{"formula": "ditungsten nitride", "sg": "P6₃/mmc", "xc": "HSE06", "formation energy from the elements [eV atom⁻¹]": -0.17, "measured": "W2N (face-centred cubic, Fm-3m): formation enthalpy = -17.2 kcal/mol"}
{"formula": "PbIn₂CdO₆", "sg": "R-3", "xc": "PET-MAD-S 1.6 (machine-learned potential)", "single-crystal elastic constant C44 [GPa]": 39.58, "isotropic Poisson ratio (VRH)": 0.321, "polycrystalline P-wave velocity [km s⁻¹]": 5.106, "S-wave velocity of the polycrystalline material [km s⁻¹]": 2.621, "Debye temperature from elastic constants [K]": 360.2}
{"formula": "Al₃RhMg₂", "sg": "R-3m", "xc": "HSE06", "D(E) averaged from about 0.4 eV below to about 0.4 eV above EF [states/eV per atom]": 0.276}
{"formula": "Hg₂AsI₂", "sg": "P-1", "xc": "PET-MAD-S 1.6+D3(BJ) (machine-learned potential)", "lowest optical-branch frequency at the BZ center (negative for an imaginary mode) [cm⁻¹]": 26.51}
{"formula": "CrTa₄", "sg": "I4/m", "xc": "PBEsol", "D(E) averaged from about 0.2 eV below to about 0.2 eV above EF [states/eV per atom]": 1.121}
{"formula": "Zr₃Te", "sg": "Pm-3m", "xc": "HSE06", "D(E) averaged from about 0.2 eV below to about 0.2 eV above EF [states/eV per atom]": 0.956}
{"formula": "Zn₄AgAu₃", "sg": "R-3m", "xc": "PBEsol+D3(BJ)", "theoretical energy band gap [eV]": 0.00}
{"formula": "Cd₆Te₅Se", "sg": "Cm", "xc": "bond-order (force field)", "remark": "without LO-TO splitting", "maximum zone-center phonon frequency (no LO-TO splitting) [cm⁻¹]": 204}
{"formula": "SnGeSi4", "sg": "P3m1", "xc": "PET-OMAD-S (machine-learned potential)", "single-crystal elastic constant C44 [GPa]": 32.75, "isotropic Poisson ratio (VRH)": 0.273, "estimated Vickers hardness (empirical correlation) [GPa]": 5.840, "polycrystalline P-wave velocity [km s⁻¹]": 5.771, "S-wave velocity of the polycrystalline material [km s⁻¹]": 3.223, "Debye temperature from elastic constants [K]": 378.0}
{"formula": "PdTiTe₄", "sg": "P-3m1", "case": "cell parameters taken from PtPdTe₄", "xc": "WC", "near-EF spin polarization [%]": 48.32, "largest single-site spin moment (m_max) [Bohr magnetons]": 0.311}
{"formula": "AlPdMg₅", "sg": "P4/mmm", "xc": "PBEsol", "average volume per atom [A^3/atom]": 20.2}
{"formula": "aluminium nitride", "sg": "Fm-3m", "case": "+3.6% shear deformation between [110] and [001]", "xc": "LDA", "energy difference ΔE with respect to the unstrained lattice [meV per atom]": 10.56, "shear stress [GPa]": 11.59}
{"formula": "lanthanum ditelluride", "sg": "C2/m", "case": "+1.5% [100] uniaxial strain, lateral dimensions fixed", "xc": "r2SCAN", "remark": "without LO-TO splitting", "maximum zone-center phonon frequency (no LO-TO splitting) [cm⁻¹]": 151}
{"formula": "RuOsCaO₆", "sg": "P312", "xc": "PBEsol", "remark": "doubtful", "lowest optical-branch frequency at the BZ center (negative for an imaginary mode) [cm⁻¹]": 153.8}
{"formula": "D022 NbAl3", "sg": "I4/mmm", "xc": "LAK", "remark": "doubtful: it includes the strain energy of another functional's geometry", "formation energy from the elements [eV atom⁻¹]": -0.50}
{"formula": "PdRbCsCl₄", "sg": "Pmmm", "xc": "LC-ωPBE", "average volume per atom [A^3/atom]": 35.9}
{"formula": "MgNa₂GeTe₄", "sg": "I-4", "xc": "PBEsol", "remark": "doubtful: the cell is unstable against strain in DFT", "single-crystal elastic constant C11 [GPa]": 41.39, "single-crystal elastic constant C12 [GPa]": 18.33, "single-crystal elastic constant C13 [GPa]": 17.72, "single-crystal elastic constant C33 [GPa]": 13.38, "single-crystal elastic constant C44 [GPa]": 7.12}
{"formula": "ordered SrZn₀.₅Cd₁.₅GeSi", "sg": "C2", "xc": "r2SCAN", "D(E) averaged from about 0.2 eV below to about 0.2 eV above EF [states/eV per atom]": 0.207}
{"formula": "ordered InSe₀.₇₅S₀.₂₅", "sg": "R3m", "case": "(0001) biaxial strain, ε = +2%", "xc": "rVV10", "lowest optical-branch frequency at the BZ center (negative for an imaginary mode) [cm⁻¹]": 20.77}
{"formula": "InMg₂AgO₄", "sg": "I-42m", "xc": "HISS", "me* [m₀]": 0.34}
{"formula": "SrPtSe6", "sg": "P-1", "xc": "TASK", "remark": "doubtful", "me* [m₀]": 0.30}
{"formula": "ordered W₀.₅Mo₀.₅Si₂", "sg": "P4/nmm", "xc": "PBEsol", "D(E) averaged from about 0.4 eV below to about 0.4 eV above EF [states/eV per atom]": 0.113, "GH [GPa]": 193.5, "VRH Young's modulus [GPa]": 451.8, "single-crystal elastic constant C11 [GPa]": 424.6, "single-crystal elastic constant C12 [GPa]": 128.4, "single-crystal elastic constant C13 [GPa]": 98.92}
{"formula": "Ag2AlBS4", "sg": "I-4", "case": "-0.75% biaxial strain in the (001) plane", "xc": "PBEsol", "remark": "without LO-TO splitting", "maximum zone-center phonon frequency (no LO-TO splitting) [cm⁻¹]": 616}
{"formula": "HfZrVN2", "sg": "R3m", "xc": "PBEsol", "electrical resistivity at 300 K [μΩ-cm]": 30.2}
{"formula": "SnAg₄Au", "sg": "C2/m", "xc": "HSE06", "average volume per atom [A^3/atom]": 18.5}
{"formula": "Sn5SSe3Te", "sg": "R3m", "xc": "LDA", "formation energy from the elements [eV atom⁻¹]": -0.37}
{"formula": "CrB-type zirconium monosilicide", "xc": "PBEsol", "bulk modulus B [GPa]": 152}
{"formula": "NbZrCO", "sg": "P4/mmm", "xc": "PBEsol", "formation energy from the elements [eV atom⁻¹]": -1.51}
{"formula": "Hg₅Mg₂S₇", "sg": "R3m", "xc": "r²SCAN+rVV10+SOC", "me* [m₀]": 0.07}
{"formula": "GaCu₂Si", "sg": "P4/mmm", "case": "cell parameters taken from Ni₂GaSi", "xc": "r2SCAN", "average nearest-neighbor distance ⟨dNN⟩ [Å]": 2.440, "average nearest-neighbor distance at the 13-coordinate Cu site [Å]": 2.587}
{"formula": "Ga₅N₂P₂As", "sg": "R3m", "xc": "AM05", "theoretical energy band gap [eV]": 0.00}
{"formula": "ordered In₀.₂₅Ga₀.₂₅Al₀.₅Sb₀.₇₅As₀.₂₅", "sg": "Cm", "xc": "MACE-MPA-0 (machine-learned potential)", "GH [GPa]": 20.25, "VRH Young's modulus [GPa]": 53.34, "maximum zone-centre phonon frequency ω_max of the modelled cell [cm⁻¹]": 209.5, "isotropic Poisson ratio (VRH)": 0.317, "polycrystalline P-wave velocity [km s⁻¹]": 3.569, "S-wave velocity of the polycrystalline material [km s⁻¹]": 1.848}